[r²SCAN+rVV10] gold(I) chloride (AuCl) (I4_1/amd), (112) slab: E_surf = 0.35 J/m2
[r²SCAN] Al2SiO4F2 (Pnma): modulus of elasticity in shear = 116 GPa, tensile modulus = 282 GPa; vs expt.: Young's modulus 300 GPa (topaz)